Simulation summary

According to harmonic transition-state theory on RPBE//rev-vdW-DF2, *BH2N(C(CH3)(NCH3))(CH3) → *Me-amd + *BH2 over Cu(111) (Me-amd: N,N'-dimethylacetamidinate) has a log10 of the reaction probability per collision from the gas (300 °C) of -18.5. According to LDA, monoclinic P21/c Hf0.25Zr0.75O2 with 6.25% cation-site Y doping and 1.56% of O sites vacant for charge compensation (stress-free, one quasi-random Zr23Hf7Y2O63 cell) (remark: not checked against measurements) has a mean optical permittivity of 5.11. At the PW6B95-D3(BJ)//ωB97X-D3(BJ) level, the reactant complex of the gas-phase protolysis RuCl4 + HCOOH → Ru(HCOO)Cl3 + HCl (singlet) (remark: not checked against measurements; a ground state's spin is unsure) shows an enthalpy at 298 K relative to the separated reactants of -49.0 kJ/mol. According to HSE06 on r²SCAN geometries, an O atom (bonded to 3 Ga; 3.11 Å from the defect) at an O vacancy (charge 0; the missing O was bonded to 2 Ga and 2 Zn; nearest metals Zn at 2.1 Å, Ga at 2.2 Å, Ga at 2.2 Å, Zn at 2.3 Å and Ga at 3.5 Å) in non-crystalline Ga-Zn oxide of metal composition Ga:Zn = 2:1 (remark: such values missed their lab check; a learned potential made the glass; the sign means little, as η is near 1) has a quadrupole coupling C_Q of ¹⁷O of 4.22 MHz.